DFT results

compound & symmetry & system & theory & remark & electron affinity [eV] & observed \\
\hline
ordered Cd0.5Hg0.5Se (11-20) surface & P3m1 & film 4.4 angstroms in thickness & hybrid DFT (HSE06) & - & 3.7 & - \\
rutile-type silica (001) surface & - & film 6.7 angstroms in thickness & DFT (r2SCAN) & - & 3.9 & SiO2 (amorphous): electron affinity 0.9 eV (298 K) \\
ScCuS2 (11-20) surface & P3m1 & film 5.6 angstroms in thickness & DFT-PBE & - & 4.0 & - \\
HfSTe & - & isolated sheet & hybrid DFT (HSE06) & doubtful & 4.5 & - \\
BiSi2TaO8 (100) surface & I-4m2 & film 10.3 angstroms in thickness & TPSS & - & 4.2 & - \\
ordered Si0.5Ge0.25Sn0.25 (11-20) surface & R3m & 6.1-Å-thick slab passivated with hydrogen & DFT (r2SCAN) & - & 3.2 & - \\
Ag2S (silver sulphide) & Cmcm & (100)-oriented surface, film 4.6 angstroms in thickness & DFT-PBE & - & 3.6 & Ag2S (P21/c): electron affinity 3.66 eV \\
Hg3ZnSe2Te2 (010) surface & Cm & film 8.7 angstroms in thickness & DFT-PBEsol & - & 4.4 & - \\